Computed values

We ran HSE on CsKBaMnBr6 (P3m1) (remark: doubtful: the cell and its end members may not have kept one structure) and found that its Cs2BaMnBr6–K2BaMnBr6 mixing energy (P-3m1 endmembers as reference) is 1.030 meV atom⁻¹.